Simulation summary

When LaLuB12 in Fm-3m is calculated with SCAN (remark: doubtful: it includes the strain energy of another functional's geometry), the ΔE_mix vs. Pm3̄m LuB₆ and Pm3̄m LaB₆ is 4.765 meV atom⁻¹.